Calculated properties

| Compound | Symmetry | Case | Theory | Remark | Result |
|---|---|---|---|---|---|
| TiNb2N3 | C2/m | +0.5% biaxial strain in the (001) plane | DFT (PBEsol) | - | longest distance from Ti to its first shell of neighbours 2.129 Å; strain normal to the (001) plane -0.394 % |
| NaTiSi2O6 | C2/c | -0.75% uniaxial strain along [100] | DFT (PBE) | - | longest distance from Ti to its first shell of neighbours 2.128 Å; mean transverse strain 0.184 % |
| ordered TiSe₀.₅S₀.₅ | Imm2, no. 44 | - | DFT (PBE) | - | longest distance from Ti to its first shell of neighbours 2.563 Å |
| Ta₂NbTiSi₈ | C222, no. 21 | -1.2% biaxial strain in the (010) plane | DFT (PBE) | - | longest distance from Ti to its first shell of neighbours 3.237 Å; strain normal to the (010) plane 0.700 % |
| TiGe2O6 | C222 | at 5 GPa | DFT (PBEsol) | - | longest distance from Ti to its first shell of neighbours 1.779 Å; change in volume -5.449 % |
| TiBa₂OF₆ | Cc, no. 9 | -3% uniaxial strain along [010] | DFT (PBEsol) | - | longest distance from Ti to its first shell of neighbours 2.055 Å; mean transverse strain 1.094 % |
| C54 titanium disilicide | Fddd, no. 70 | -1.6% biaxial strain in the (010) plane | DFT (PBE) | - | longest distance from Ti to its first shell of neighbours 2.790 Å; strain normal to the (010) plane 0.268 % |
| TiOCl | Pmmn | +1.5% biaxial strain in the (001) plane | r2SCAN+D3(BJ) | - | longest distance from Ti to its first shell of neighbours 2.046 Å; strain normal to the (001) plane -1.325 % |
| TiO2(B) | C2/m | +1.5% biaxial strain in the (001) plane | DFT-LDA | - | longest distance from Ti to its first shell of neighbours 2.116 Å; strain normal to the (001) plane -1.060 % |
| TiIrO4 | Cmmm | +2% uniaxial strain along [001] | DFT (PBEsol) | - | longest distance from Ti to its first shell of neighbours 1.981 Å; mean transverse strain -0.663 % |
| ordered Zr₀.₅Ti₀.₅H | Pmmm, no. 47 | +2% biaxial strain in the (010) plane | DFT (PBE) | - | longest distance from Ti to its first shell of neighbours 1.913 Å; strain normal to the (010) plane -1.566 % |
| TiZrLa₂O₇ | Cmc2₁, no. 36 | +2% uniaxial strain along [100] | DFT (PBEsol) | - | longest distance from Ti to its first shell of neighbours 2.065 Å; mean transverse strain -0.603 % |
| TiMoTe4 | C2/m | +1% uniaxial strain along [010] | rev-vdW-DF2 | - | longest distance from Ti to its first shell of neighbours 2.783 Å; mean transverse strain -0.263 % |
| Ti4CN3 | C2/m | +1.6% uniaxial strain along [100] | DFT (PBEsol) | - | longest distance from Ti to its first shell of neighbours 2.139 Å; mean transverse strain -0.361 % |
| Mo₂NbTi | Imm2, no. 44 | -2.25% biaxial strain in the (001) plane | DFT (PBE) | - | longest distance from Ti to its first shell of neighbours 3.190 Å; strain normal to the (001) plane 2.220 % |
| BaSrTi2O6 | Amm2 | -1% biaxial strain in the (010) plane | DFT (PBEsol) | - | longest distance from Ti to its first shell of neighbours 2.059 Å; strain normal to the (010) plane 0.513 % |
| TiSi₂O₆ | C2, no. 5 | +0.8% uniaxial strain along [010] | DFT (PBEsol) | - | longest distance from Ti to its first shell of neighbours 1.806 Å |
| Al₇CoTi₄ | Imm2, no. 44 | -3% biaxial strain in the (001) plane | DFT (PBE) | - | longest distance from Ti to its first shell of neighbours 3.016 Å; strain normal to the (001) plane 1.969 % |
| MoNbTiSi₆ | P2, no. 3 | +0.75% biaxial strain in the (001) plane | DFT (r2SCAN) | - | longest distance from Ti to its first shell of neighbours 2.836 Å; strain normal to the (001) plane -0.307 % |
| Pb3HfZrTiO9 | P3m1 | +2% biaxial strain in the (0001) plane | DFT (r2SCAN) | doubtful | longest distance from Ti to its first shell of neighbours 2.105 Å |
| Ti₈CN₇ | Cmmm, no. 65 | +2% biaxial strain in the (001) plane | DFT (r2SCAN) | - | longest distance from Ti to its first shell of neighbours 2.197 Å; strain normal to the (001) plane -0.830 % |
| Sr2HfTiO6 | Pmm2 | +0.75% uniaxial strain along [100] | DFT (PBEsol) | - | longest distance from Ti to its first shell of neighbours 2.212 Å; mean transverse strain -0.179 % |
| Co₅RuTaTi | Pmm2, no. 25 | - | DFT (r2SCAN) | - | longest distance from Ti to its first shell of neighbours 2.592 Å |
| ZrTi₂VN₄ | P2/m, no. 10 | -2% biaxial strain in the (010) plane | DFT (PBEsol) | - | longest distance from Ti to its first shell of neighbours 2.138 Å; strain normal to the (010) plane 1.397 % |